First-principles data

Q: What does harmonic phonons in HSE06 (as a correction to r2SCAN's) give for As₄SiSnZn₂ (space group I4̄)?
A: The average phonon frequency (HSE06) is 187 cm^-1, the E_ZPE from HSE06 phonons is 34.7 meV/atom, the HSE06-calculated lowest vibrational frequency among modes that double the unit cell (negative for an unstable mode) is 55 cm^-1, the maximum phonon frequency (HSE06) is 401 cm^-1, the HSE06 rms displacement of Sn along one axis at 0 K is 0.0376 Å and the ⟨F⟩_Sn (HSE06) is 181 N/m.

Q: What does harmonic phonons in HSE06 (as a correction to r2SCAN's) give for O₄SnZr (space group Cmmm)?
A: The average phonon frequency (HSE06) is 371 cm^-1, the E_ZPE from HSE06 phonons is 69.0 meV/atom, the minimum HSE06 phonon frequency at q-points that double the primitive cell (imaginary shown as negative) is 75 cm^-1 and the maximum phonon frequency (HSE06) is 779 cm^-1.

Task: estimate the harmonic phonons in HSE06 (as a correction to r2SCAN's) result for CuKS₂ (space group P4/mbm).
Answer: average phonon frequency (HSE06) 189 cm^-1, E_ZPE from HSE06 phonons 35.2 meV/atom, HSE06-calculated lowest vibrational frequency among modes that double the unit cell (negative for an unstable mode) 29 cm^-1, maximum phonon frequency (HSE06) 403 cm^-1, HSE06 rms displacement of Cu along one axis at 0 K 0.0477 Å and ⟨F⟩_Cu (HSE06) 222 N/m

Q: What does harmonic phonons in HSE06 (as a correction to r2SCAN's) give for magnesium niobate (space group Pbcn)?
A: The average phonon frequency (HSE06) is 395 cm^-1, the E_ZPE from HSE06 phonons is 73.5 meV/atom, the HSE06-calculated lowest vibrational frequency among modes that double the unit cell (negative for an unstable mode) is 43 cm^-1, the maximum phonon frequency (HSE06) is 931 cm^-1, the HSE06 rms displacement of Mg along one axis at 0 K is 0.0519 Å and the ⟨F⟩_Mg (HSE06) is 134 N/m.

Task: estimate the harmonic phonons in HSE06 (as a correction to r2SCAN's) result for Li2O (space group Pnma).
Answer: average phonon frequency (HSE06) 421 cm^-1, E_ZPE from HSE06 phonons 78.2 meV/atom, HSE06-calculated lowest vibrational frequency among modes that double the unit cell (negative for an unstable mode) 89 cm^-1, maximum phonon frequency (HSE06) 744 cm^-1, HSE06 rms displacement of O along one axis at 0 K 0.0582 Å and ⟨F⟩_O (HSE06) 148 N/m

Q: What does harmonic phonons in HSE06 (as a correction to r2SCAN's) give for molybdenum dinitride (space group P6̄m2)?
A: The average phonon frequency (HSE06) is 569 cm^-1, the E_ZPE from HSE06 phonons is 105.8 meV/atom, the minimum HSE06 phonon frequency at q-points that double the primitive cell (imaginary shown as negative) is 166 cm^-1 and the maximum phonon frequency (HSE06) is 1161 cm^-1.

Task: estimate the harmonic phonons in HSE06 (as a correction to r2SCAN's) result for Cd₃O₄Sr (space group Cmmm).
Answer: average phonon frequency (HSE06) 224 cm^-1, E_ZPE from HSE06 phonons 41.7 meV/atom, HSE06-calculated lowest vibrational frequency among modes that double the unit cell (negative for an unstable mode) 67 cm^-1, maximum phonon frequency (HSE06) 494 cm^-1, HSE06 rms displacement of Sr along one axis at 0 K 0.0372 Å and ⟨F⟩_Sr (HSE06) 161 N/m